At the DFT-HSE06 level, a (101̄0)-oriented film of Zr₆CO₂ (around 15 Å in thickness, indices relative to the ordered structure's axes, outermost O exchanged for Se) shows a theoretical band gap of 0.00 eV.
At the DFT-PBEsol level, Pb substituting for Sb in Pd6Ge2Sb [P31m] (1 in 6) (remark: doubtful) shows a substitution energy of 0.82 eV.
According to DFT-r2SCAN, a neutral vacancy on the Bi sublattice in tetragonal BiUTe [P4/nmm] (24-site supercell) has a density of states within about 0.4 eV of the Fermi level of 0.886 states/eV per atom, a spin polarisation near the Fermi level of 79.95 %, a net spin moment of the cell of 22.02 μB and a largest spin moment on one atom of 2.667 μB.
According to r2SCAN+SOC, Rb substituting for Ba in BaCa2Au2 [Cmc21] (1 in 6) has a density of states within about 0.4 eV of the Fermi level of 0.623 states/eV per atom.